Simulation summary

Calculations on ScHfTaO₆ in P4₂nm, tetragonal with r2SCAN meta-GGA yield a square of the largest thickness-shear coupling factor k of 0.0 %, a maximum e_31,f of a clamped film of 0.12 C/m2 and an energy harvesting figure of merit in the optimum orientation of 0.05 GPa.
Calculations on positive charge carriers (holes) in fresnoite-type barium titanium germanate in P4bm, tetragonal with r2SCAN+SOC yield a Seebeck coefficient α for a doping density of 1e+18/cm³ at 300 K of 772 μV K⁻¹, a Seebeck coefficient α for a doping density of 1e+19/cm³ at 300 K of 574 μV K⁻¹, a Seebeck coefficient α for a doping density of 1e+20/cm³ at 300 K of 375 μV K⁻¹ and a Seebeck coefficient α for a doping density of 1e+21/cm³ at 300 K of 173 μV K⁻¹.
With r2SCAN meta-GGA, we obtain for Mg2PN3 in Cmc21 a u_rms(N) along a at 298 K of 0.068 Å, a N rms displacement from equilibrium along b, ⟨u_b²⟩^(1/2), at 298 K of 0.065 Å and a u_rms,∥c(N, 298 K) of 0.072 Å.
With r2SCAN+rVV10, we obtain for Ag₃TaSe₄ in P4̄3m, cubic an average on-site harmonic force constant for silver of 71 N/m, an average on-site harmonic force constant for tantalum of 315 N/m and an average on-site harmonic force constant for selenium of 141 N/m.
Calculations on CaAl2As2O7 in R32 with r2SCAN meta-GGA yield a volume per atom of 14.4 Å³ per atom.
Calculations on HfPdAs in P6̄2m, hexagonal with r2SCAN meta-GGA yield a volume per atom of 17.0 Å³ per atom.
Calculations on Mg7NiO8 in P4/mmm with PBEsol+U yield a max. polar LO freq. of 681 1/cm.
With HSE06+SOC, we obtain for ordered MoSe₀.₅S₁.₅ in P3m1, trigonal an intrinsic carrier conc. (T = 600 K) of 1.1e+15 cm^-3 and an intrinsic carrier conc. (T = 900 K) of 8.3e+16 cm^-3.